First-principles data

PBE predicts that tetragonal BaMnNbSb2 in I-4m2 (remark: doubtful: it includes the strain energy of another functional's geometry) has an E_f of -0.33 eV atom⁻¹.

rigid-ion Morse (force field) gives trigonal Mg5O6Zn in P31m (+1.5% shear strain between [11-20] and [0001]) a strain-induced change in total energy of 0.342 meV per atom and a shearing stress (τ) of 0.610 GPa.